At the r2SCAN level, Ti2WMoC3 [Cm] shows a stiffness coefficient c46 of -4.7 GPa.
At the r2SCAN level, CaGe2O5 [P-1] shows a stiffness coefficient c11 of 238 GPa, a stiffness coefficient c12 of 98.7 GPa, a stiffness coefficient c13 of 86.4 GPa, a stiffness coefficient c22 of 249 GPa, a stiffness coefficient c23 of 91.5 GPa and a stiffness coefficient c33 of 284 GPa.
At the r2SCAN+U level, SrCoTaO5 [C2/c] (remark: elastically unstable) shows a stiffness coefficient c46 of 39.9 GPa.
According to r2SCAN, LaYCuGa [F-43m] has a stiffness coefficient c11 of 96.8 GPa, a stiffness coefficient c12 of 46.2 GPa and a stiffness coefficient c44 of 27.6 GPa.
At the r2SCAN level, CaMnB4 [Cmmm] shows a stiffness coefficient c44 of 179 GPa, a stiffness coefficient c55 of 181 GPa and a stiffness coefficient c66 of 205 GPa.
At the r2SCAN+rVV10 level, BaBi2F12 [P1] shows a stiffness coefficient c24 of 3.0 GPa, a stiffness coefficient c25 of 4.0 GPa, a stiffness coefficient c26 of -6.8 GPa, a stiffness coefficient c34 of -2.0 GPa, a stiffness coefficient c35 of 1.4 GPa and a stiffness coefficient c36 of 0.7 GPa.
At the r2SCAN level, SrMg6In4 [P-6m2] shows a stiffness coefficient c11 of 62.2 GPa, a stiffness coefficient c12 of 36.0 GPa, a stiffness coefficient c13 of 23.4 GPa, a stiffness coefficient c33 of 82.4 GPa and a stiffness coefficient c44 of 27.9 GPa.
At the r2SCAN level, Sr2Zn15Ga2 [R-3m] shows a stiffness coefficient c11 of 140 GPa, a stiffness coefficient c12 of 42.9 GPa, a stiffness coefficient c13 of 33.1 GPa, a stiffness coefficient c33 of 161 GPa, a stiffness coefficient c44 of 53.4 GPa and a stiffness coefficient c14 of -1.0 GPa.